1. wet chemical oxidation of the Si-Si bond in silicon (cluster model SiH2(OH)-Si(OH)3) by aqueous HO2⁻, with 3 extra water molecules treated explicitly, 1 mol L⁻¹ etchant, oxidation via a multistep mechanism: ωB97M-V/SMD//B3LYP-D4 (remark: this method missed its lab check) reactant-complex free energy at 25 °C, referenced to the free reactants -19.1 kJ/mol, Gibbs free energy of the first transition state (Si-O bond formation and H transfer) relative to the separated reactants at 25 °C 5.0 kJ/mol, ΔGIM relative to the sum of the isolated reactants (adduct intermediate, T = 25 °C) -14.2 kJ/mol, free energy of the second transition state (Si–O bond forming, Si–Si and O–O bonds breaking, hydrogen transfer) with respect to the isolated reactants at 25 °C 13.8 kJ/mol, ΔG of the product complex vs. separated reactants (25 °C) -599.3 kJ/mol